hexagonal GaHf₄C₂Se (space group P6̄m2, no. 187)
functional: r²SCAN
number of 5d electrons per hafnium atom in filled states: 2.9
hafnium 5d band centre (filled states only, Fermi level at zero): -3.36 eV
number of 4s electrons per gallium atom in filled states: 1.2
gallium 4s band centre (filled states only, Fermi level at zero): -5.95 eV
number of 4p electrons per gallium atom in filled states: 2.2
gallium 4p band centre (filled states only, Fermi level at zero): -2.15 eV

PdGa12Al6 (space group R-3)
functional: r²SCAN
number of 4d electrons per palladium atom in filled states: 9.3
palladium 4d band centre (filled states only, Fermi level at zero): -3.46 eV
number of 4s electrons per gallium atom in filled states: 1.1
gallium 4s band centre (filled states only, Fermi level at zero): -6.07 eV
number of 4p electrons per gallium atom in filled states: 2.0
gallium 4p band centre (filled states only, Fermi level at zero): -3.95 eV